Simulation summary

The (100) face of YPd$_2$Zn$_4$ in No. 136 (7.3 Å slab) was studied in DFT-PBEsol (remark: doubtful), where its DOS within ~0.2 eV of E$_F$ equals 0.592 states/eV per atom.

Within BEEF-vdW, Bi substituting for Sn in SnSeTe in Pnma (1 in 8) is found to have a DOS within ~0.4 eV of E$_F$ of 0.289 states/eV per atom.

Within DFT-HSE06, La$_{Ba}$ in BaCa$_2$Au$_2$ in No. 36 (on 1 of 6 sublattice sites) (remark: doubtful: this method may have relaxed the cell to another structure than the given one) is found to have a ΔE$_{sub}$ of 0.04 eV.

Within SevenNet-0 (machine-learned potential), Pt$_2$FeNi$_2$Si$_2$ in No. 12 is found to have an average volume per atom of 12.8 Å³ per atom.